SiO$_{2}$(0001) (α-quartz, 9.7 geminal silanols/nm²), C atom (in C8H25N4Zr; bonded to 3 H and N; one of 8 alike) of reacted Zr(NMe2)4 (turned into C8H25N4Zr (with H from the slab, on O)), surface coverage 0.70 nm⁻² by HSE06 ΔSCF on r²SCAN+rVV10 geometries (remark: not checked against measurements; other products may be lower) → C 1s core-level binding-energy shift relative to C bonded to 3 H and N in gaseous Zr(NMe2)4, averaged over 8 such atoms -0.22 eV
bare α-Al2O3(0001), C atom (in C11H10Co2O5; bonded to H, C and 2 Co) of the adsorbed product of the step CCTBA → CO* + C11H10Co2O5* (CCTBA dissociates at its Co-C bond), coverage 0.73 per nm² by HSE06 ΔSCF on r²SCAN+rVV10 geometries (remark: not checked against measurements; the product may have lower forms) → core-level C 1s binding-energy shift (relative to C bonded to H, C and 2 Co in gaseous CCTBA) -1.04 eV